Compound & Space group & System & Theory & Remark & Result \\
\hline
a-InGaZnO4 obtained at a quenching rate of 270 K ps⁻¹ & - & In atom (bonded to 5 O; 3.90 Å from the defect) at an O vacancy with one H 2.1 Å away (charge -1; as H on metal; the missing O was bonded to 1 Ga and 3 Zn; the metals nearest to the vacant site are Ga at 1.7 Å, Zn at 1.8 Å, Zn at 2.0 Å, Zn at 2.6 Å and Zn at 2.7 Å) & DFT (r2SCAN) & such values missed their lab check, which had only other elements; a learned potential made the glass; it may ionize in a larger cell; metals trap two of the electrons, and in HSE06 such forms are almost never as stable as charge +1; includes a lasting rearrangement of the glass; the sign means little, as η is near 1 & quadrupole coupling C_Q of ¹¹⁵In -235 MHz; field-gradient asymmetry η 0.90 \\
amorphous In2O3 (in cells of 150 atoms) & - & - & DFT (r2SCAN) & a learned potential made the glass & electronic dielectric constant 4.65; density 7.01 g/cm³ \\
ordered In0.25Al0.75P & P-43m, cubic & Al-site Ir (Ir(Al)), ordered phase of the alloy & hybrid DFT (HSE06) & a charge may not be stable & highest stable charge 2 e; lowest stable charge -2 e \\
Ir(111), with a quarter layer of O in fcc hollows (2×2) & - & band of the Pt-C stretch of CH3 bonded to Pt (2 modes per cell) at the reacting site after the step Pt(MeCp)Me3 → C9H15Pt* + H* (Pt(MeCp)Me3 dissociates at a C-H bond of the ring's methyl), 1.0 nm² cell & rev-vdW-DF2 & the product may have lower forms & mean length of the stretching bonds 2.062 Å \\
rhombohedral bismuth(III) telluride & R-3m, rhombohedral & Te-site H (H(Te)), site 6c, coordination 3 Bi + 2 Te, d_mean = 3.36 Å & hybrid DFT (HSE06) & a charge may not be stable; spin-orbit coupling matters here, and is left out; this method missed its lab check & transition level above valence band (+1/-3) 0.62 eV; transition level below conduction band (+1/-3) 0.24 eV \\
polar orthorhombic (Pca21) Hf0.5Zr0.5O2 with Al on 6.25% of the cation sites and Cl on 3.12% of the anion sites & - & stress-free, one quasi-random Hf15Zr15Al2O62Cl2 cell, single domain, axis 1 the long one and 3 along the polarization as counted from fluorite & DFT (LDA) & not checked against measurements & piezoelectric constant d33,f of a clamped film (along c) -5.18 pm/V \\
entrance-channel complex of the gas-phase WF6 + Si(NH2)(OSiH3)3 → W(NH2)F5 + SiF(OSiH3)3 reaction & - & singlet; second reactant: a molecular model of an amino group on oxide; surface modeled: silicon oxynitride & PW6B95-D3(BJ)//ωB97X-D3(BJ) & not checked against measurements & enthalpy at 298 K relative to the separated reactants -43.4 kJ/mol \\
clean (001) face of HfO2 in the monoclinic phase & - & intact adsorbed H2S, adsorbate coverage of 0.95 per nm² & r2SCAN on r2SCAN+rVV10 geometries & the surface is metastable, as it has a lower form; at best metastable, as a reacted form is lower & shift of the vacuum level by the adsorbate (relative to the adsorbate-free surface) -0.32 eV \\
zincblende cadmium telluride & - & Cd-site vacancy (V(Cd)), μ_tot(q = -1) = 1 μB, μ_tot(q = -2) = 0 μB & HISS & one charge is never the lowest (negative U); such values missed their lab check & vertical emission energy if radiative (electron capture at charge -1) 0.85 eV; vertical photoionization energy (hole release from charge -1) 1.00 eV \\
clean α-Al2O3(0001) & - & surface O atom (bonded to 3 Al, and to S of the adsorbate; 0.1 Å below the adsorbate-free surface's top heavy atom) beside adsorbed atomic S, adsorbate coverage of 0.73 per nm² & r2SCAN on r2SCAN+rVV10 geometries & - & Bader charge of O (ground state) -1.37 e; Bader charge of O (with the core hole, counting its charge) -0.85 e \\
w-aluminum nitride & - & Al-site Tc (Tc(Al)), charge +2, spin 1, about C3v symmetry, nucleus: N with 1 Tc at 1.89 Å and 3 Al at 1.95 to 1.97 Å, 1.89 Å from the atom with the most spin, mean of 3 alike & r2SCAN on HSE06 geometries & in a test radical the isotropic part was over 25% off the all-electron value & isotropic ¹⁴N hyperfine coupling a 1.21 MHz; axial ¹⁴N hyperfine coupling b (A∥ = a + 2b) -1.65 MHz \\
polar o-phase (Pca21) Hf0.5Zr0.5O2 (111) layer between two grounded Rh (111) contacts & - & 6 cation planes thick, ordered alloy, fcc Rh strained to fit the film, abrupt single-domain model, polarization counted from cubic fluorite, with 1/2 O added and 1/2 H added for each outermost cation at its top interface, at the top electrode & r2SCAN+rVV10 & this method missed its lab check; includes any change in the interface's bonding & change in the electron barrier on polarization switching (pointing away from the electrode minus toward it) -0.27 eV; effective screening length -0.034 Å \\
a single Cr adatom at a B step (with a triangular microfacet) of Hf(0001) & - & - & transition-state theory on PBEsol & the same calculation in r2SCAN+rVV10 missed its lab check on barriers & rate per path of descending the step by a hop (25 °C) 1.6e-06 s⁻¹; rate per path of descending the step by a hop (100 °C) 0.0073 s⁻¹; rate per path of descending the step by a hop (250 °C) 110 s⁻¹; rate per path of descending the step by a hop (400 °C) 22000 s⁻¹ \\
a-InZnO (In:Zn = 1:1) & - & O atom (bonded to 2 In and 2 Zn; 3.68 Å from the defect) at interstitial H (charge +1; as a hydroxyl; nearest metals Zn at 2.3 Å, Zn at 2.3 Å, Zn at 2.6 Å, Zn at 2.9 Å and In at 3.0 Å) & DFT (r2SCAN) & such values missed their lab check; a learned potential made the glass & quadrupole coupling C_Q of ¹⁷O -2.26 MHz; field-gradient asymmetry η 0.82 \\
SiHOCH(CH3)2* dissociating to CH3CH(CH3)O* + SiH* on Si/Ti-terminated C54 TiSi2(131) in the a < b < c axis convention & - & - & rev-vdW-DF2 & - & O-Si distance in the transition state (breaking bond) 2.17 Å; magnitude of the transition state's imaginary frequency (rigid slab) 186 cm-1; net Bader charge on the adsorbate in the transition state -0.52 e; zero-point correction to the forward barrier -0.02 eV \\
elementary step MoO2(acac)2(ads) → MoO(acac)2(ads) + O(ads) on B-precovered Mo(110) (24.0 B per nm²) & - & 1.75 nm² cell, acac: acetylacetonate & harmonic transition-state theory on RPBE//rev-vdW-DF2 & the barrier may be too high, as the path starts above the reactants' lowest state; the search may have missed a lower arrangement of the layer; may be too fast, as any rise to the separated fragments isn't counted & log10 of the reaction probability per collision from the gas (300 °C) -11.4 \\
a-In–Ga–Zn–O with cation ratio In:Ga:Zn = 1:3:6 & - & O atom (bonded to 2 Ga and 1 Zn; 3.69 Å from the defect) at an O vacancy holding two H (charge +2; as one H on metal and a hydroxyl; the missing O was bonded to 4 Zn; nearest metals Zn at 1.8 Å, Zn at 2.1 Å, Zn at 2.7 Å, Zn at 2.9 Å and Ga at 3.5 Å) & HSE06 on r2SCAN geometries & such values missed their lab check; a learned potential made the glass & quadrupole coupling C_Q of ¹⁷O 5.43 MHz \\
single H2S molecule on freestanding graphene with a pore formed by removing two fused rings (ten carbons) and capping each of the 8 edge atoms with one H & - & - & transition-state theory on RPBE-D3(0) on r2SCAN+rVV10 geometries & not checked against measurements; a lower path may be missing; rough, by a factor of ten or more; no tunnelling & log10 of the rate of crossing the barrier through the sheet in s⁻¹ (per opening, from the gas at 1 bar, 25 °C) 4.0; log10 of the rate of crossing the barrier through the sheet in s⁻¹ (per opening, from the gas at 1 bar, 400 °C) 4.8 \\
gas-phase ligand exchange Nb(N(CH3)2)5 + AlH(CH3)2 → NbH(N(CH3)2)4 + Al(N(CH3)2)(CH3)2 & - & - & collision theory for hard spheres 5 Å across & not checked against measurements; no saddle was found, and the real rate may be far lower & log10 of an upper bound on the rate constant in cm³ molecule⁻¹ s⁻¹ (100 °C, high-pressure limit) -9.5; log10 of an upper bound on the rate constant in cm³ molecule⁻¹ s⁻¹ (200 °C, high-pressure limit) -9.4; log10 of an upper bound on the rate constant in cm³ molecule⁻¹ s⁻¹ (300 °C, high-pressure limit) -9.4; log10 of an upper bound on the rate constant in cm³ molecule⁻¹ s⁻¹ (400 °C, high-pressure limit) -9.4 \\
a-GaZnO (Ga:Zn = 1:2) & - & Ga atom (neighbours O at 1.81, 1.82, 1.88 and 1.90 Å; nearest metal Zn at 2.78 Å; 4.67 Å from the defect) at an O vacancy holding one H (charge 0; as H on metal; the missing O was bonded to 2 Ga and 1 Zn; nearest metals Zn at 1.7 Å, Ga at 2.1 Å, Ga at 2.1 Å, Ga at 3.4 Å and Zn at 3.4 Å) & DFT (r2SCAN) & not checked against measurements; a learned potential made the glass; it may ionize in a larger cell; this method's Ga and In couplings were 30 to 70% too small in two measured radicals; the isotropic part lacks core polarization; this form is never the stable one in HSE06 & isotropic ⁶⁹Ga hyperfine coupling 46.5 MHz; principal ⁶⁹Ga hyperfine value (smallest in size) 44.4 MHz; principal ⁶⁹Ga hyperfine value (middle in size) 44.7 MHz; principal ⁶⁹Ga hyperfine value (largest in size) 50.5 MHz \\
vacant O site near the boundary between Al2O3 and Al0.25Ga0.75N(0001) & - & 3.1 Å into amorphous Al2O3 from interface 1 (Ga face, (0001), of Al0.25Ga0.75N), site bonded to 3 Al & HISS & one site in one model; not converged with the cell's size; a lower structure may be missing; the same calculation in HSE06 missed its lab check & effective correlation energy U (charge +1) -0.60 eV \\
transition state of the gas-phase ligand metathesis of ReF6 with AlH(CH3)2 yielding ReHF5 and Al(CH3)2F & - & doublet PES, step 1 of 2 & ωB97X-D3(BJ) & - & Al-F distance (bond that the reaction forms) 2.04 Å; Al-F Mayer bond order (bond that the reaction forms) 0.27 \\
bare (110)-oriented tantalum surface & - & ordered monolayer of the phosphonic acid C8H19O3P (R-PO(OH)2 → RPO3* + H2, R = octyl), 5.21 molecules/nm², 2 per cell & rev-vdW-DF2 & this kind of calculation missed its lab check; such changes were mostly too negative & change in work function on coating -2.98 eV \\
rock salt ZnS with Ca on 33.3% of the cation sites & - & stress-free, one quasi-random Zn32Ca16S48 cell & r2SCAN+rVV10 & - & mean Bader charge of Zn 1.00 e; mean Bader charge of Ca 1.50 e; mean Bader charge of S -1.17 e \\
zincblende gallium(III) phosphide & F-43m, cubic & defect pair of Ga-site Mg and P-site O (Mg(Ga)–O(P)), 0 charge state, C_3v configuration & DFT (r2SCAN) & the cell may be too small & bond length Mg-O (at the defect, 64-site cell, one k-point) 2.090 Å; net spin moment 0 μB \\
diffusion of the N self-interstitial along the Σ9 (221)[1-10] symmetric tilt grain boundary in rock-salt TiN & - & - & DFT (PBEsol) & not checked against measurements & segregation energy from the same defect in bulk TiN (negative if bound) -4.98 eV \\
a-InGaO (In:Ga = 2:1) & - & O atom (bonded to 2 In and 1 Ga; 3.83 Å from the defect) at an O vacancy (charge +2; the missing O was bonded to 2 In and 1 Ga; nearest metals Ga at 2.1 Å, In at 2.3 Å, In at 2.4 Å, In at 3.4 Å and In at 3.6 Å) & DFT (r2SCAN) & not checked against measurements; a learned potential made the glass; without the cell's charged background, about 0.2 eV higher per unit of positive charge; with the core hole its sign may differ & initial-state O 1s binding-energy shift (relative to its element's mean in the defect-free film) 0.06 eV; initial-state O 1s binding-energy shift (relative to the same atom without the defect) 0.16 eV \\
Si dangling bond (backed by two Si and one Ge) with added NH2 near the interface of SiO2 on Si0.5Ge0.5(001) strained to Si & - & 0.8 Å deep in Si0.5Ge0.5, measured from interface 2 & hybrid DFT (HSE06) & one site in one model; the site was built around H, so may be tight; a lower structure may be missing; its depth differs with its charge; not checked against measurements & binding energy (positive if bound) relative to a free NH2 radical (charge 0 before and after) 3.43 eV; binding energy (positive if bound) relative to a free NH2 radical (Fermi level at the VBM of Si0.5Ge0.5) 3.43 eV; binding energy (positive if bound) relative to a free NH2 radical (Fermi level at mid-gap of Si0.5Ge0.5) 3.43 eV; binding energy (positive if bound) relative to a free NH2 radical (Fermi level at the CBM of Si0.5Ge0.5) 3.11 eV \\
normal near-interface Al-O bond in the o-HfO2(100) on a-Al2O3 system & - & 1.1 Å into the amorphous Al2O3 from interface 1, total charge 0, reaction: Al-O + H2 → Al-H + H-O & DFT (r2SCAN) & one path at one site in one model; may include a change elsewhere in the stack; r2SCAN's zero-point terms may not suit the hybrids; only H's modes are counted; not checked against measurements & zero-point correction to the forward barrier (with hydrogen) 0.021 eV; zero-point correction to the forward barrier (with deuterium) 0.015 eV; zero-point correction to the reverse barrier (with hydrogen) -0.040 eV; zero-point correction to the reverse barrier (with deuterium) -0.028 eV; zero-point correction to the reaction energy (with hydrogen) 0.061 eV; zero-point correction to the reaction energy (with deuterium) 0.043 eV \\
α-quartz GeO2 & P3121 & Hf on Ge's site next to a vacancy of O, charge +1, spin 1/2, about C1 symmetry, nucleus: O with 2 Ge at 1.74 Å, 4.43 Å from the atom with the most spin & r2SCAN on HSE06 geometries & this charge is never the stable one & quadrupole coupling eQVzz/h of ¹⁷O -7.36 MHz; net spin on the atom (in its Voronoi cell) 0.007 electrons \\
wurtzite gallium(III) nitride & - & defect pair of Ga-site Cd and a N-site vacancy (Cd(Ga)–V(N)), charge 0, atom: N with 3 Ga at 1.90 to 1.91 Å and 1 Cd at 2.24 Å, 2.2 Å from the defect & PBEsol ΔSCF on r2SCAN geometries & such values missed their lab check & core-level N 1s binding-energy shift (relative to the perfect crystal) -0.62 eV \\
gaseous TiOF2 & - & name: difluorooxotitanium & binary-encounter-Bethe (BEB) theory on G0W0 levels//ωB97X-D3(BJ) & not checked against measurements & peak total electron-impact ionization cross section 7.24 Å²; electron energy at the peak of the ionization cross section 108 eV \\